[r²SCAN+rVV10] SnO₂ glass, reaction Sn-O + CH3OH → Sn-OCH3 + H-O of one molecule with one Sn-O bond, at the saddle point for breaking one 1.92 Å bond between the attacked Sn (bonded to 6 O) and the leaving O (bonded to 2 Sn, bond angle 140°), selected for its low transition state (remark: a learned potential made the glass; other bonds change too; the attacked bond doesn't fully break): Bader charge of the attacked Sn = 2.55 e, Bader charge of the leaving O = -1.28 e, Bader charge of the molecule's O = -1.20 e, Bader charge of the transferred H = 0.65 e